DFT results

The point defect Sb(In)⁰ (site 5 of 6) in trigonal In6P4AsSb (#156) (36-atom cell, chemical potentials of the pure elements) was studied in PET-OMat-S (machine-learned potential), where its E_form equals 1.59 eV.

The point defect Co(Fe)⁰ (next to 2 Co and 6 Fe) in tetragonal Fe8Co (#139) (iron-rich, 27 atoms/cell) was studied in PBEsol, where its E_form equals 0.07 eV.

Within PET-OMat-S (machine-learned potential), the point defect Ni(Sn)⁰ (site 2 of 2) in orthorhombic Ni3Ag3Sn2 (#25) (32-atom cell, chemical potentials of the pure elements) is found to have an E_form of 1.04 eV.

Within r2SCAN, the point defect B(i)⁰ in hexagonal Fe3GaGe2 (#191) (36-atom cell, chemical potentials of the pure elements) is found to have an E_form of 2.24 eV.

Within r2SCAN+D3(BJ), the point defect Vac(O)⁰ (2-fold site) in monoclinic K2Hg2SO3Cl4 (#11) (24-atom cell, chemical potentials of the pure elements) (remark: doubtful: it includes the strain energy of another functional's geometry) is found to have an E_form of 2.65 eV.

The point defect Vac(Ti)⁰ (next to 6 N) in rhombohedral Ti3TaC2N2 (#166) (32-atom cell, chemical potentials of the pure elements) was studied in mBEEF (remark: doubtful: it includes the strain energy of another functional's geometry), where its E_form equals 3.45 eV.

Within PBEsol, the point defect Vac(Ca)⁰ (site 1 of 2) in tetragonal Ca8AuBi5 (#82) (28-atom cell, chemical potentials of the pure elements) is found to have an E_form of 2.59 eV.

A neutral Fe vacancy in CaFeO2Cl (C2/m) (30-atom cell, from the pure elements) was studied in PBEsol (remark: not the ground state), where its E_form equals 1.76 eV.

Within SevenNet-l3i5 (machine-learned potential), the point defect F(i)⁰ in trigonal K3NaP2O6F2 (#164) (42-atom cell, chemical potentials of the pure elements) is found to have an E_form of -1.09 eV.

Within PBEsol, the point defect Zn(Mg)⁰ (site 1 of 2) in monoclinic Mg2SnZnO4 (#6) (32-atom cell, chemical potentials of the pure elements) is found to have an E_form of 2.39 eV.

Within SCAN, a neutral Sn vacancy in Si2GeSn (Pmm2) (under +1.5% of biaxial strain in the (001) plane ({001} on the underlying tetragonal axes), 32-atom cell, from the pure elements) (remark: doubtful: it includes the strain energy of another functional's geometry) is found to have an E_form of 3.10 eV.

The point defect Vac(Ag)⁰ (site 3 of 4) in triclinic Ag7Al (#2) (silver-rich, 24 atoms/cell) was studied in r2SCAN+rVV10, where its E_form equals 0.90 eV.

Within r2SCAN, the point defect Vac(Si)⁰ (next to 4 Ge, 1 Mo, 1 Si and 4 W) in monoclinic W3MoGe2Si6 (#6) (24-atom cell, chemical potentials of the pure elements) is found to have an E_form of 2.22 eV.

Within optPBE-vdW, a neutral Ge vacancy in Ba2NiGe (R3m) (28-atom cell, from the pure elements) (remark: doubtful: it includes the strain energy of another functional's geometry) is found to have an E_form of 2.05 eV.

The point defect Vac(S)⁰ (next to 4 Zn) in trigonal Cd2Zn4S3Te3 (#156) (48-atom cell, chemical potentials of the pure elements) was studied in PBEsol, where its E_form equals 3.19 eV.

The point defect Vac(Pt)⁰ (site 2 of 3) in tetragonal Ca2Pt4CuGe3 (#115) (30-atom cell, chemical potentials of the pure elements) was studied in PET-OMat-S (machine-learned potential), where its E_form equals 1.27 eV.

A neutral Zr interstitial in ZrSi2C3 (Pmm2) (24-atom cell, from the pure elements) was studied in r2SCAN+rVV10+SOC, where its E_form equals 2.21 eV.

The point defect Vac(Cd)⁰ in tetragonal Mg3Cd2ZnTe6 (#115) (48-atom cell, chemical potentials of the pure elements) was studied in r2SCAN+rVV10 (remark: doubtful), where its E_form equals 3.09 eV.

Within PBEsol, the point defect P(Te)⁰ (site 2 of 2) in rhombohedral La8P3NTe4 (#166) (32-atom cell, chemical potentials of the pure elements) is found to have an E_form of 0.43 eV.

A neutral Co-on-Ge antisite in Co3Ga3Ge (R-3m) (28-atom cell, from the pure elements) was studied in PBEsol, where its E_form equals 0.54 eV.

Within HSE06, the point defect Vac(Pd)⁰ (site 1 of 2) in monoclinic Pd2Te2SeS (#4) (24-atom cell, chemical potentials of the pure elements) (remark: doubtful: it includes the strain energy of another functional's geometry) is found to have an E_form of 2.25 eV.

Within LDA, the point defect Vac(Hf)⁰ (site 3 of 3) in tetragonal Hf5TiC6 (#123) (48-atom cell, chemical potentials of the pure elements) (remark: doubtful: it includes the strain energy of another functional's geometry) is found to have an E_form of 10.05 eV.

A neutral In vacancy in V3InC2 (P63/mmc) (48-atom cell, from the pure elements) was studied in r2SCAN+SOC, where its E_form equals 1.28 eV.

The point defect Si(Ge)⁰ (site 5 of 5) in monoclinic Sn4SiGe5 (#8) (30-atom cell, chemical potentials of the pure elements) was studied in SevenNet-0 (machine-learned potential), where its E_form equals 0.20 eV.

Within r2SCAN, the point defect Vac(Sr)⁰ in tetragonal SrZn2GeSi (#107) (25-atom cell, chemical potentials of the pure elements) is found to have an E_form of 2.75 eV.

Within r2SCAN+SOC, the point defect Vac(Li)⁰ in tetragonal LiCuIn2S4 (#82) (40-atom cell, chemical potentials of the pure elements) (remark: doubtful: it includes the strain energy of another functional's geometry) is found to have an E_form of 3.16 eV.

The point defect Te(i)⁰ in rhombohedral Cd5Zn3Se6Te2 (#160) (48-atom cell, chemical potentials of the pure elements) was studied in PET-OMat-S+D3(BJ) (machine-learned potential), where its E_form equals 1.30 eV.

A neutral N vacancy (site 1 of 2) in Zr5C2N3 (I4/mmm) (50-atom cell, from the pure elements) was studied in r2SCAN+rVV10, where its E_form equals 3.79 eV.

Within rVV10, a neutral Pt vacancy (site 1 of 3) in La2Pt4Al3Sn (P-4m2) (30-atom cell, from the pure elements) (remark: doubtful: it includes the strain energy of another functional's geometry) is found to have an E_form of 1.96 eV.

Within optB86b-vdW, the point defect Ni(Ti)⁰ in orthorhombic TiNiCu4Al2 (#47) (32-atom cell, chemical potentials of the pure elements) (remark: doubtful: it includes the strain energy of another functional's geometry) is found to have an E_form of 0.00 eV.

Within r2SCAN, the point defect Vac(Se)⁰ in monoclinic Pb7SnS4Se4 (#10) (32-atom cell, chemical potentials of the pure elements) (remark: doubtful) is found to have an E_form of 2.45 eV.

Within r2SCAN, a neutral Mn vacancy in MnCo2Sn (P4/mmm) (32-atom cell, from the pure elements) is found to have an E_form of 3.11 eV.